First-principles data

## orthorhombic V2IrB2 (Pnnm), silicon dissolved at low concentration
r2SCAN meta-GGA results
remark: it replaces Ir; with a chemical potential of -0.35 eV for the replaced atom
heat of solution from its element: 0.10 eV

## C40 tantalum digermanide, dilute B substituting for Ge (B_Ge)
r2SCAN meta-GGA results
remark: with a chemical potential of 0.0 eV for the replaced atom
heat of solution from its element: 1.30 eV

## orthorhombic nickel monoboride (NiB) (Cmcm), aluminum dissolved at low concentration
r2SCAN meta-GGA results
remark: it replaces Ni; with a chemical potential of -0.49 eV for the replaced atom
heat of solution from its element: 0.91 eV

## cubic hafnium dodecaboride (HfB12) (Fm-3m), dilute Ca substituting for Hf (Ca_Hf)
r2SCAN meta-GGA results
remark: with a chemical potential of -3.21 eV for the replaced atom
heat of solution from its element: -2.94 eV